Calculated properties

We ran r2SCAN on ordered Ba₀.₅Sr₀.₅F₂ (space group I4₁/amd, No. 141) and found that its net magnetization is 0.00 μB per atom.
When Y5Ir3 (space group P63/mcm) is calculated with r2SCAN, the net magnetization is 0.00 μB per atom.
We ran r2SCAN+U on F₆FeTl (space group R3̄, No. 148) and found that its net magnetization is 0.00 μB per atom.
We ran r2SCAN on Cu₂I₄Mn (space group I4̄2m, No. 121) and found that its net magnetization is 0.00 μB per atom.